We ran LDA on Fe3TlSe3 in P6_3/m, No. 176 (ferromagnetically ordered) (remark: doubtful: it includes the strain energy of another functional's geometry) and found that its formation energy per atom is -0.24 eV/atom.

We ran PET-OMAD-S (machine-learned potential) on Ge2TeSe in Pmc2_1, No. 26 (remark: doubtful: it includes the strain energy of another functional's geometry) and found that its formation energy per atom is -0.12 eV/atom.

When B3N2As in P-6m2, No. 187 is calculated with rev-vdW-DF2, the formation energy per atom is 0.43 eV/atom.

We ran r2SCAN on MgZnO2 in P3m1, No. 156 (P3m1 chemical order, 33% hetero-pairs) and found that its formation energy per atom is -2.25 eV/atom.